{"compound": "triclinic Hg2Mo2O7", "space_group": "No. 2", "system": "600 K", "method": "DFT-r2SCAN", "median speed (heat carriers along the worst direction) [km/s]": 1.1, "median lifetime (heat carriers along the worst direction) [ps]": 3.7}
{"compound": "ZnBe2S3", "space_group": "Fdd2", "system": "Zn 2p3/2 core level", "method": "DFT-HSE06", "binding energy from the valence band top [eV]": 1017.77}
{"compound": "chalcopyrite ZnGeP2", "space_group": "I-42d", "method": "DFT-r2SCAN", "remark": "signs depend on the cell's orientation", "ions' part of the Pockels coefficient (r63) [pm/V]": 0.42, "ions' part of the Pockels coefficient (r41) [pm/V]": 0.36}
{"compound": "ZrI3", "space_group": "P63/mcm", "method": "PBEsol with spin–orbit coupling", "phonon energy below which half of the resistivity at 77 K lies [meV]": 7.3}